Computed values

| compound | case | theory | remark | Zn 2p3/2 binding energy (referenced to the vacuum level of the adsorbate-free surface, calibrated to one measured line) [eV] |
|---|---|---|---|---|
| adsorbate-free wurtzite-type ZnO(10-10) | surface Zn atom (bonded to 3 O, and to C of the adsorbate; 0.2 Å above the adsorbate-free surface's top heavy atom) beside the adsorbed product of the step ZnEt2 → ZnEt* + Et*, adsorbed at an areal density of 0.75/nm² | r2SCAN ΔSCF on r2SCAN+rVV10 geometries | its lab check passed, but had no case like this; its calibration, in a metal, may not carry over; the product may have lower forms | 1025.95 |